Simulation summary

Be5Te3Se2 [No. 119]
functional: r2SCAN with independent particles and HSE06's gap, at 589 nm
birefringence Δn at 589 nm for a photon energy below the direct gap: 0.014
n at 589 nm (for ħω < direct Eg): 2.65

perovskite RbUO3
functional: Boltzmann equation in r2SCAN+U
κC/(κP + κC) at T = 300 K (r2SCAN+U phonon BTE): 3.07 %
mean fractional phonon linewidth ⟨Γ/ω⟩ at T = 300 K from r²SCAN+U: 2.1 %